[RPBE on r2SCAN geometries] cubic zirconium(IV) carbide [Fm-3m], dissolved In, chemical potentials bounded by the elemental phases or spontaneous vacancy formation, competing compounds not considered (remark: not checked against measurements): Q_int (equilibrium, Zr-rich, from the most stable site) = 6.84 eV, Q_int (equilibrium, C-rich, from the most stable site) = 7.47 eV
[RPBE//rev-vdW-DF2] dissociation of adsorbed SiH4 into adsorbed SiH3 and adsorbed H on the Si-terminated (011) surface of IrSi (b < a < c setting) precovered with 7.6 Si per nm², 1.57 nm² of surface per periodic cell: reverse activation energy relative to the separately adsorbed products = 1.26 eV, transition-state level on the energy profile, with the gas-phase reactant as zero = 0.49 eV